- H diffusion along the coincidence interface of Ru(0001) with bcc Ta(110), 6:5 surface cells in registry, relative rotation 19.5°, tantalum strained by 0.2% and -1.8%: GGA-PBEsol (remark: the same calculation in r2SCAN missed its lab check; an idealized interface; the defect probably lies lower away from the interface; a lower state lies just beyond the searched zone) E(H_i) − E(most stable H state there) 0.00 eV